First-principles data

| Formula | Space group | Case | Method | Remark | Result |
|---|---|---|---|---|---|
| zirconium triselenide | P2_1/m | - | rev-vdW-DF2 | - | E_f -1.09 eV/atom |
| Ba5La3S8 | R-3m | - | r2SCAN | - | total magnetic moment per atom 0.00 μ_B/atom |
| Cs2LiSbCl6 | Fm-3m | (331) surface | r2SCAN | - | surface energy σ 0.19 J/m² |
| Ag4(SO4)Te | P2_13 | - | r2SCAN | - | shear modulus 16 GPa; E-modulus 43 GPa |
| Rb8Co3O8 | C2/m | - | r2SCAN | the magnetic order is undecided | total magnetic moment per atom 0.00 μ_B/atom |
| K2NaAlO3 | C2/m | - | HSE06 | - | calculated band gap 4.71 eV |
| LiSm2Ir2 | Immm | - | PBEsol | - | f-electron excitation energy to the unoccupied bands in the Hubbard-I approximation 4.9 eV |
| Sc3CuGa2 | P-3m1 | (10-10) surface | r2SCAN | - | workfunction 3.54 eV |